First-principles data

r²SCAN+D3(BJ)-ATM run on SnSeS, isolated sheet (remark: doubtful: the cell and its end members may not have kept one structure) finished: enthalpy of mixing from the two-dimensional end members SnS₂ and SnSe₂ of the same structure type = 6.238 meV/atom